DFT results

Task: estimate the DFT (PBEsol) result for MgZnSe$_2$ (R3m, #160) (+3% strain applied along the [0001] axis).
Answer: energy relative to the unstrained cell 5.135 meV/atom and uniaxial stress, positive in tension 2.346 GPa

Task: estimate the PET-OMAD-S+D3(BJ) (machine-learned potential) result for W4Se5Te3 (Cm) (+0.8% biaxial strain in the (100) plane).
Answer: energy relative to the unstrained cell 1.745 meV/atom and mean in-plane stress, positive in tension 1.707 GPa

Q: What does DFT (PBE) give for Si2CGe (R3m) (-0.8% biaxial strain in the (0001) plane) (remark: doubtful)?
A: The energy relative to the unstrained cell is 0.282 meV/atom.

Task: estimate the DFT (PBEsol) result for PbSnSeTe (P4/mmm, #123) (+3% equibiaxial strain in (001), other strain components zero).
Answer: energy relative to the unstrained cell 20.51 meV/atom and mean in-plane stress, positive in tension 3.394 GPa

Q: What does DFT (PBE) give for SiGe (P3m1, #156) (+2.4% strain applied along the [11$\bar{2}$0] axis)?
A: The energy relative to the unstrained cell is 5.340 meV/atom and the uniaxial stress, positive in tension is 3.183 GPa.

Task: estimate the PET-MAD-S 1.6+D3(BJ) (machine-learned potential) result for 10H-ZnS (-0.5% strain applied along the [11$\bar{2}$0] axis).
Answer: energy relative to the unstrained cell 0.170 meV/atom and uniaxial stress, positive in tension -0.520 GPa

Q: What does SevenNet-l3i5 (machine-learned potential) give for AgSnF6 (P-1) (-3% biaxial strain in the (001) plane) (remark: doubtful: it relaxed to a cell whose proportions differ from the given one's by over 8%)?
A: The energy relative to the unstrained cell is 1.631 meV/atom and the mean in-plane stress, positive in tension is -0.600 GPa.

Q: What does DFT (r2SCAN) give for rock-salt SnSe (Fm-3m) (+1.5% uniaxial strain along [001])?
A: The energy relative to the unstrained cell is 2.375 meV/atom and the uniaxial stress, positive in tension is 1.814 GPa.

Q: What does GFN1-xTB (tight binding) give for Ge3Si (R3m) (-2.25% biaxial strain in the (0001) plane)?
A: The energy relative to the unstrained cell is 11.73 meV/atom and the mean in-plane stress, positive in tension is -3.583 GPa.

Q: What does DFT (PBEsol) give for HfZr2TiO8 (Cm) (-3.6% uniaxial strain along [100], other dimensions held)?
A: The energy relative to the unstrained cell is 12.23 meV/atom and the uniaxial stress, positive in tension is -7.801 GPa.

Task: estimate the DFT (PBEsol) result for Ag$_3$Cu$_4$Al$_3$ (P3m1, #156) (+1.5% biaxial strain parallel to (0001)) (remark: doubtful).
Answer: energy relative to the unstrained cell 3.286 meV/atom

Q: What does DFT (PBEsol) give for NbTi$_3$C$_4$ (Pmmm, #47) (+1.2% biaxial strain parallel to (001))?
A: The energy relative to the unstrained cell is 4.859 meV/atom and the mean in-plane stress, positive in tension is 7.144 GPa.